Simulation summary

Experiment gives FeTiO3 (R-3) an ordered moment of 4 μB (for Fe, approximate, neutron diffraction). Calculations on perovskite iron titanium trioxide with TPSS (remark: not the ground state) yield a largest spin moment on one atom of 3.577 μB. Calculations on MoTlOCl4 [C2, #5] (+3% uniaxial deformation along [001], cell otherwise fixed) with TASK yield a largest spin moment on one atom of 0.959 μB. With HSE06, we obtain for cubic perovskite TlNiF3 [Pm-3m, #221] a largest spin moment on one atom of 1.800 μB. Calculations on Li2EuGeS4 [I-42m, #121] (+0.75% (100) biaxial strain) with M05-2X yield a largest spin moment on one atom of 6.871 μB.